| Crystal | Space group | Method | Result |
|---|---|---|---|
| LaMgCu | P-62m, No. 189 | PBEsol | electron-phonon resistivity at 300 K along the direction of highest conductivity 59.92 μΩ·cm; ρ_max/ρ_min over crystal directions 1.73; ρph(77 K) from Ziman's resistivity formula 17.77 μΩ·cm; phonon-limited temperature coefficient of resistivity α (300 K) 0.34 % per K; Drude scattering time τ at 300 K 5.7 fs; ħω_p (PBEsol) 3.21 eV |
| Sr3Ru(CN)4 | P1, No. 1 | r²SCAN+rVV10 | frequency of the lowest-lying optical mode 40 cm⁻¹; highest Γ-point phonon frequency including LO–TO splitting 1917 cm⁻¹; total bandwidth of hyperbolic dispersion 446 cm⁻¹; lowest IR-active phonon frequency 40 cm⁻¹ |
| CaFeO2 | P-4m2, No. 115 | r²SCAN+rVV10 | E_f -2.32 eV/atom |
| Y4NiCu3Si4 | Pmm2 | r2SCAN | solar absorptance αs (flat surface) 44 %; −ε1/ε2 at 633 nm 0.71; R(633 nm) 60 %; variation of reflectance R with polarisation at 633 nm 21 points; principal plasma energy ratio ħω_p,mid/ħω_p,max 0.91 |
| Nb2Ir2SnSb | P-4m2, No. 115 | r2SCAN | E_f -0.55 eV/atom |
| Na2Te3 | Immm, No. 71 | an independent-particle absorption spectrum (r²SCAN+rVV10, shifted to HSE06's gap) | birefringence at a wavelength of 589 nm 1.215; 589 nm refractive index 4.89; computed blueshift of the optical absorption onset from the electronic band gap 1.06 eV |
| Mg2HgGa | Fm-3m, No. 225 | r2SCAN | net spin moment 0.00 Bohr magnetons per atom |
| BaCu6P2 | P4/mmm, No. 123 | r2SCAN | solar absorptance αs (flat surface) 50 %; −ε1/ε2 at 800 nm 0.00; R(800 nm) 46 %; luminous transmittance in daylight (10 nm film) 36 %; variation of reflectance R with polarisation at 800 nm 13 points; principal plasma energy ratio ħω_p,mid/ħω_p,max 1 |
| LaSiI | P-3m1, No. 164 | r²SCAN+rVV10 | net spin moment 0.00 Bohr magnetons per atom |
| TlScSe2 | P-3m1, No. 164 | r²SCAN+rVV10 | D_calc 6.51 g cm⁻³; cohesive energy of the solid 4.42 eV/atom |
| KHgSb | P63/mmc, No. 194 | r²SCAN+rVV10 | net spin moment 0.00 Bohr magnetons per atom |
| ordered Ta0.5Nb0.5Tc | Fm-3m, No. 225 | r2SCAN | 300 K resistivity of 8-nm-wide square nanowires calculated with the r²SCAN functional 21.3 μΩ·cm |